compound, symmetry, system, theory, remark, result
Al7BN8, "Cm, #8", "Ca_Al center, an ordered alloy, on the 4b site with 4 N neighbours at a mean 1.90 Å, with the pure elements as reservoirs", r²SCAN with HSE06 band edges, a lower state may be missing; not converged with the cell's size; not checked against measurements, defect formation energy E^f for a mid-gap Fermi level 3.02 eV; defect charge state q (EF at midgap) -1 e
atomic O adsorbed on Al/Cu-terminated η2-CuAl(001) (axes b < c < a), -, -, r²SCAN+rVV10//rev-vdW-DF2, the same calculation in rev-vdW-DF2 missed its lab check, formation energy ΔEf with respect to gaseous H2O and H2 -1.16 eV
theta-Al2O3, "C2/m, #12", "Ga_Al-Va_O complex, in its lowest form at each charge", HSE06, the supercell may bias an open shell's anisotropy; not checked against measurements, "Fermi level above EV at which the stable charge state changes between 0 and -1, for a hydrostatic volume change of -1.5% 6.389 eV; Fermi level above EV at which the stable charge state changes between 0 and -1, for a hydrostatic volume change of +1.5% 6.281 eV; (0/-1) charge transition level above the VBM at -2% biaxial strain in the (001) plane 6.404 eV; Fermi level above EV at which the stable charge state changes between 0 and -1, at -1% strain under uniaxial stress along [100] 6.324 eV; Fermi level above EV at which the stable charge state changes between 0 and -1, at +1% strain under uniaxial stress along [100] 6.349 eV"
gas-phase dissociation TeMe(NiPr2) → Te(NiPr2) + CH3, -, -, PBE0-D3(BJ)//ωB97X-D3(BJ), not checked against measurements, D_0 2.00 eV
a 3-atom Re cluster on Pt(111), -, lowest flat-lying form, r²SCAN+rVV10, the program warned about an electronic state, "minimum Re–Re distance within the cluster 2.38 Å; shortest distance to a surface Pt atom 2.55 Å; Q_Bader of the cluster 1.36 e; net spin magnetization of the cluster by Hirshfeld partitioning 1.0 μ_B; metal–support adhesion energy of the whole cluster, with the free cluster held in its adsorbed shape (positive if bound) 11.93 eV"
gas-phase dissociative electron attachment e⁻ + IrCp(vtms) → IrCp⁻ + SiMe3(vinyl), -, vtms: vinyltrimethylsilane, ωB97M-V//ωB97X-D3(BJ), not checked against measurements, 0 K thermochemical threshold energy 2.30 eV
F-terminated m-ZrO2(-111) (18.0 F nm⁻²), -, "reaction Zr* + 4 F* + 2 Hhfac(g) → Zr vacancy + ZrF2(hfac)2(g) + 2 HF(g) at a top Zr atom (originally bonded to 6 F; already out on the surface, 6.4 Å from its lattice site), in a rebuilt form of the surface, 1.33 nm² cell", r²SCAN+rVV10, "this method missed its lab check on which materials etch; the last uptake includes an O atom's return to its site; the surface has many rebuilt forms, and lower ones may exist; the surface is metastable, as it has a lower form", overall ΔE per removed atom 2.11 eV
"hexagonal wurtzite CdS (P6₃mc) containing 5.5×10²⁰ Al per cm³ on Cd sites, 2.78% of them", -, "periodic array of neutral dopants, at the undoped r2SCAN+rVV10 lattice, no spin-orbit coupling", r2SCAN, not checked against measurements, penetration of the Fermi level into the conduction band 0.936 eV
Si2N2O, -, "recoiling O atom, sinoite structure, axes c < b < a, bonded to 2 Si, 200-atom cell at 0 K, kicked about 3° off the line of one of its bonds, towards that neighbour, 3° from pointing at a bonded neighbour, 84° from the c axis, on a line that passes 0.1 Å from the Si atom 1.6 Å ahead, one trajectory after a recoil of 51.4 eV", r²SCAN molecular dynamics, the pseudopotentials are a few % off in the closest collision, kinetic energy of the primary knock-on atom at 312.28 fs 0.22 eV
bare buckled-dimer Ge(100)-p(2×2) surface, -, "band of the rock of CH3 bonded to Si (the highest in wavenumber of 3 such; 3 modes per cell) at the reacting site after the step SiMe3(NMe2) → SiMe3* + NMe2*, 1.3 nm² cell", r²SCAN+rVV10, the product may have lower forms, intensity-weighted ⟨ν̃_harm⟩ 848 cm-1; harmonic vibrational frequency upon H-to-D isotopic substitution 705 cm-1
gas-phase encounter complex of WCl5 and Si(OSiH3)3 leading to WCl4 and SiCl(OSiH3)3, -, "triplet; second reactant: a molecular model of an E′ centre, which is a threefold Si with an unpaired electron; surface modeled: silica", ωB97M-V//ωB97X-D3(BJ), not checked against measurements; strong spin-orbit coupling is left out, relative enthalpy at 298 K (vs. separated reactants) -56.8 kJ mol⁻¹
polar Pca2₁ phase of ZrO2 with 6.25 cat.% Y and 3.12 cat.% W, -, "stress-free, one quasi-random Zr29Y2WO64 cell, single domain, axis 1 the long one and 3 along the polarization as counted from fluorite", LDA, not checked against measurements, "piezoelectric coefficient d33 -3.6 pm/V; piezoelectric coefficient d31 -1.1 pm/V; piezoelectric coefficient d32 -2.8 pm/V; piezoelectric coefficient d15 -1.9 pm/V; piezoelectric coefficient d24 9.4 pm/V; d33,f of a substrate-clamped film along the c axis -5.00 pm/V"
Cu3Al intermetallic, "Pmmn, #59", "suspended (001)-oriented film, 0.89 nm in thickness,, with the a axis shorter than b, 8 atomic layers, both faces Al/Cu-terminated and cut 0.77 Å above the next Cu layer, 300 K, current along [010]", r2SCAN, not checked against measurements, ballistic electrical conductance per unit transverse length 9.63 G₀/nm; conductance per unit cross-section in the ballistic limit 0.834 ×10¹⁵ S/m²; ballistic conductance per area normalized to the bulk value 0.885; conductivity normalised by its bulk value at the same constant τ 0.856
2H-AlN, -, "Y_Al-Zn_Al complex, charge +1, spin 1, about C1 symmetry, nucleus: Y with 5 N at 2.14 to 2.86 Å, part of the defect, 2.18 Å from the atom with the most spin", DD-PBE0 on HSE06 geometries, -, spin-up minus spin-down electron count in the atom's Voronoi cell 0.043 electrons
Cu, "Fm-3m, #225", "cleavage along a (100) plane doped with Ir at Cu sites, 3.92 Ir per nm² or 1 per 4 primitive cells of the plane, neutral cell, cut between atomic planes 1.79 Å apart", r²SCAN+rVV10 on r²SCAN geometries, not checked against measurements, relaxed W_sep (total for the two surfaces) 4.47 J/m²
protolytic elimination of CH4 from SiCl(CH3)(OCH3)2 + CH3OH to form SiCl(OCH3)3 in the gas phase, -, -, ωB97X-D3(BJ), -, Si-O bond length in the first product (bond formed by the reaction) 1.62 Å; Mayer bond order of the new Si-O bond in the first product 1.25; Hirshfeld stockholder charge on the first product's silicon atom 0.51 e; new H–C bond length in the second product 1.10 Å; MBO of the newly formed H–C bond in product 2 1.00
cubic diamond (C), -, "Mg_C-N_C complex, charge 0, spin 1/2, about Cs symmetry, nucleus: C with 4 C at 1.49 to 1.56 Å and 1 Mg at 2.53 Å, 1.49 Å from the atom with the most spin, mean of 2 alike", r²SCAN on HSE06 geometries, -, spin-up minus spin-down electron count in the atom's Voronoi cell 0.004 electrons
galena (PbS), "Fm-3m, #225", Rh_Pb center, DD-RSH-CAM, a charge may not be stable; this method missed its lab check, lowest stable charge state q -1 e
orthorhombic (Pca2_1) Hf0.5Zr0.5O2(001) ferroelectric capacitor with V(111) electrodes at zero bias, -, "8 cation planes thick, ordered alloy, bcc V strained to fit the film, abrupt single-domain model, polarization counted from cubic fluorite", LDA on r²SCAN+rVV10 geometries, the same calculation in HSE06 missed its lab check; an electrode reconstructed, Schottky barrier for electrons ΦBn (P away from the contact) 0.83 eV; electron injection barrier at the electrode to which the polarization points 1.02 eV; hole injection barrier at the electrode from which the polarization points away 3.16 eV; hole injection barrier at the electrode to which the polarization points 2.96 eV
(10-14)-oriented MgCl2 surface, -, "ligand transfer Cl* + Hacnac → acnac* + HCl (acnac = 4-iminopent-2-en-2-olate), which hands acnac to a top Mg atom (originally bonded to 5 Cl), 1.56 nm² cell", transition-state theory on rev-vdW-DF2//r²SCAN+rVV10, r2SCAN+rVV10 missed its lab check on barriers; the products lie above the transition state, log10 of the kinetic constant in s⁻¹ for the adsorbed molecule passing over the barrier at 150 °C -5.2; log10 of the kinetic constant in s⁻¹ for the adsorbed molecule passing over the barrier at 250 °C -1.6; log10 of the kinetic constant in s⁻¹ for the adsorbed molecule passing over the barrier at 350 °C 0.9
the reaction Co(Me-amd)2* → Co(CH3NC(CH2)NCH3)(Me-amd)* + H* on Si-terminated CoSi2(111) precovered with 2.0 Me-amd per nm², -, "1.49 nm² cell, Me-amd: N,N'-dimethylacetamidinate", harmonic transition-state theory on rev-vdW-DF2, "this method missed its lab check on clean surfaces' barriers; the layer rearranges into a higher form than its reference, and a lower one may exist; may be too fast, as any rise to the separated fragments isn't counted", "log10 kf(200 °C) in s⁻¹ 8.3; log10 kf(300 °C) in s⁻¹ 9.1; log10 kf(400 °C) in s⁻¹ 9.7; base-10 logarithm of the reaction probability per incident gas molecule at 300 °C, if not blocked by the layer 0.0"
fcc Rh Σ3(111)[1-10] symmetric tilt GB (coherent twin) with Co solute, -, "substituting for Rh, 5.33 solute atoms per nm²", PBEsol + Landauer transport, the same calculation in r2SCAN missed its lab check on pure metals' clean boundaries; what a magnetic solute adds depends strongly on the functional; may not be converged, AR_↑ 0.591 fΩ m²; spin-down resistance-area product 0.344 fΩ m²
Ni, "Fm-3m, #225", "suspended (111)-oriented film, 3 nm in thickness,, 15 atomic layers, 300 K, current along [10-1]", r²SCAN on rescaled PBEsol geometries, not checked against measurements, ballistic electrical conductance per unit transverse length 59.2 G₀/nm; conductance per unit cross-section in the ballistic limit 1.52 ×10¹⁵ S/m²; ballistic conductance per area normalized to the bulk value 0.898; conductivity normalised by its bulk value at the same constant τ 0.893; percentage of ballistic conductance carried by majority-spin electrons 36 %
clean Ru(10-10), -, "ordered monolayer of the carboxylic acid C9H18O2 (R-COOH → RCOO* + ½ H2, R = octyl), 4.36 molecules per nm², 1 per cell", optB88-vdW on rev-vdW-DF2 geometries, not checked against measurements, SAM formation energy per molecule vs the unfunctionalized surface and gas-phase precursor (negative if exothermic) -2.79 eV
one fluorine atom introduced into the amorphous Ru37Ta37N26 structure, -, "in one cell, at the most stable site, with nearby atoms Ta 2.11, Ta 2.20, Ta 2.23, N 2.31, Ta 2.69 Å away", r2SCAN, a learned potential made the glass, "frequency of the lowest of three localized F vibrations with the host held fixed 306 cm-1; partial-Hessian vibrational frequency (only the F atom displaced, middle of three modes) 330 cm-1; highest of the three F vibrational frequencies with host atoms fixed 488 cm-1"
a-GeSe2, -, "one CO2 molecule, at one cell's lowest site, centred 1.73 Å from the nearest atom of the undisturbed glass, closest contact O to Se 3.04 Å, at rest", r²SCAN+rVV10, a learned potential made the glass; counted from a lower form of the glass, 7th highest harmonic eigenfrequency of the guest with the glass immobilised 90 cm-1; 8th highest harmonic eigenfrequency of the guest with the glass immobilised 60 cm-1; 9th highest harmonic eigenfrequency of the guest with the glass immobilised 50 cm-1
interstitial H in amorphous In-Sn-Zn oxide (In:Sn:Zn = 1:1:1), -, mean over samples, HSE06 (relaxed in HSE06), a learned potential made the glass; not checked against measurements; the RPA puts such levels lower in energy, depth of the (+1/-1) level below the conduction band edge with each charge state at its most stable site and only the hydride counted at -1 -1.19 eV
near-interface V_Si under pseudomorphic Ge on the (001) face of Si, -, "3.4 Å into the Si from interface 1, at a site bonded to 4 Si", HSE06, one site in one model; a nearby site is lower; a lower state of another sort isn't counted; the defect moves or rebonds away from this site; this method missed its lab check, effective correlation energy U_eff at charge state -1 0.12 eV
amorphous ternary oxide containing gallium and zinc in a mole ratio of 1 to 2, -, "12 O atoms (those within 4 Å of the defect) at an O vacancy (charge 0; the missing O was bonded to 1 Ga and 2 Zn; nearest metals Zn at 1.3 Å, Ga at 1.6 Å, Zn at 1.7 Å, Zn at 3.4 Å and Ga at 3.5 Å)", r2SCAN, not checked against measurements; a learned potential made the glass, site-averaged initial-state O 1s CLBE shift relative to the same sites without the defect -0.10 eV
zincblende GaAs, -, "Zn_Ga-Va_As complex, charge +1, spin 1/2, about Cs symmetry, nucleus: Ga with 4 As at 2.45 to 2.47 Å, 4.04 Å from the atom with the most spin", HSE06, this charge is never the stable one, spin-up minus spin-down electron count in the atom's Voronoi cell 0.018 electrons; s-projected spin magnetization within the atom's PAW sphere 0.004 electrons; p-projected spin magnetization within the atom's PAW sphere 0.009 electrons; integrated d spin density inside the atomic PAW sphere 0.002 electrons
amorphous In-Ga-Zn oxide (In:Ga:Zn = 1:3:2), -, "Zn atom (with a share of the trapped electrons; neighbours O at 1.94, 1.98 and 2.09 Å; nearest metal In at 2.59 Å; 1.91 Å from the defect) at an O vacancy (charge 0; the missing O was bonded to 2 In, 1 Ga and 1 Zn; nearest metals In at 1.8 Å, Zn at 1.9 Å, In at 2.3 Å, Zn at 3.2 Å and Ga at 3.2 Å)", r2SCAN, such values missed their lab check; a learned potential made the glass; includes a lasting rearrangement of the glass, ⁶⁷Zn NQCC (C_Q) 18.3 MHz; electric field gradient asymmetry parameter 0.23
"a-SiOₓ (x = 1.75, Si40O70 model)", -, "one He atom, at one cell's lowest site, centred 3.13 Å from the nearest atom of the undisturbed glass, closest contact He to O 3.12 Å", r²SCAN+rVV10, not checked against measurements; the glass is a bond-switching model, "solution energy E_sol (gas-phase reference, negative = bound) -0.05 eV; vibrational zero-point contribution to the solution energy E_sol 0.02 eV"